Calculated properties

The recoil ejection of Cu from the surface of (111)-oriented copper with 18.2 × 10¹⁴ hydrogen atoms/cm² added to its bare surface (outward normal kick of 5.688 eV, Cu site with 9 Cu-Cu and 3 Cu-H bonds to the surface, 0.85 Å down from the uppermost atom, 0.66 nm² surface cell at 0 K, one trajectory) was studied in r²SCAN molecular dynamics, where its local magnetic moment in the atomic spheres of the Cu at 126.15 fs equals 0.23 Bohr magnetons and its local magnetic moment in the atomic spheres of the Cu at 167.95 fs equals 0.30 Bohr magnetons.